Simulation summary

According to rev-vdW-DF2, *CHCHCCHC → *CHCHCCC + *H on the Co/Si-terminated CoSi2(110) facet (remark: this method missed its lab check) has an intrinsic activation energy of the surface step, from the adsorbed reactant of 1.10 eV.
At the optB88-vdW//rev-vdW-DF2 level, Al(CH3)* → Al* + CH3* on the Al-terminated NiAl(100) surface (remark: the same calculation in rev-vdW-DF2 missed its lab check; only an estimate, as no saddle converged) shows an intrinsic activation energy of the surface step, from the adsorbed reactant of 0.81 eV.
At the r2SCAN+rVV10//rev-vdW-DF2 level, the reaction SiHCl3* → SiHCl2* + Cl* on Ni/Si-terminated NiSi(111) precovered with 1.9 (EtCp) per nm² (surface cell area 1.54 nm²) (remark: the same calculation in rev-vdW-DF2 missed its lab check on clean surfaces' barriers; the layer rearranges into a higher form than its reference, and a lower one may exist) shows an intrinsic activation energy of the surface step, from the adsorbed reactant of 1.10 eV, a reverse activation energy relative to the separately adsorbed products of 2.74 eV and a transition-state energy relative to the gas-phase reactant of 0.57 eV.
According to optB88-vdW//rev-vdW-DF2, conversion of the ring species cyclo[CH2CH2CH2CH2CH2]* to cyclo[CH2CH2CH2CH2CH]* with release of H* onto Al/Ru-terminated RuAl(110) (remark: the same calculation in rev-vdW-DF2 missed its lab check) has an intrinsic activation energy of the surface step, from the adsorbed reactant of 0.80 eV and a transition-state energy relative to the gas-phase reactant of 0.01 eV.